Simulation summary

- Bi(0001) on LaScO3(010) (orthorhombic perovskite structure): r2SCAN+rVV10 separation between the metal and substrate slabs 2.50 Å